compound	space group	functional	cohesive energy with spin-orbit coupling [eV/atom]
Y2HfO5	P21/c	DFT-r2SCAN	7.32
C$_6$H$_8$Cl$_2$N$_2$Pt	P2/c	r²SCAN+rVV10	4.58
RbNa$_2$TaO$_4$	I-42m	DFT-r2SCAN	5.17
Hf$_4$NiIr	I422	DFT-r2SCAN	6.38
ordered MgHf$_{0.5}$Ti$_{0.5}$N$_2$	P2/m	DFT-r2SCAN	5.75
CaTiIrO$_6$	P-31c	DFT-r2SCAN	5.56
Li$_2$CaHfCl$_8$	P-1	r²SCAN+rVV10	4.12
C$_{14}$H$_{12}$Cl$_3$N$_5$Os	C2/c	r²SCAN+rVV10	4.98
Na$_2$La$_2$PtO$_6$	C2	DFT-r2SCAN	5.32
NaY$_2$OsO$_6$	P2$_1$/c	DFT-r2SCAN	6.07
Lu$_4$Hf$_3$O$_{12}$	P-1	DFT-r2SCAN	7.47
T-yttrium tantalate	I4$_1$/a	DFT-r2SCAN	7.37
La3WO6Cl3	P63/m	DFT-r2SCAN	6.29
NaPtF$_6$	P312	DFT-r2SCAN	3.35
Rh$_2$IrPt$_9$	P4/mmm	DFT-r2SCAN	5.25
Li$_2$MgIrO$_4$	P2/m	DFT-r2SCAN	4.72